| compound | space group | system | functional | remark | result |
|---|---|---|---|---|---|
| FeCSi | C2/m | no spin | optB86b-vdW | - | density of states within about 0.4 eV of the Fermi level 0.604 states/eV per atom |
| C4H12CdI2N4Se4 | Fdd2 | - | r²SCAN+D3(BJ) | - | hole mass (harmonic mean over directions) 2.097 m_e |
| Be2Sn2P3Sb | C2 | - | PET-OMAD-S (machine-learned potential) | without LO-TO splitting | highest zone-center phonon 580 cm⁻¹ |
| CoAl2 | Fddd | on the lattice of CoCd2 | DFT-PBEsol | - | density of states within about 0.4 eV of the Fermi level 0.838 states/eV per atom; spin polarisation near the Fermi level -26.86 %; largest spin moment on one atom 0.308 μB |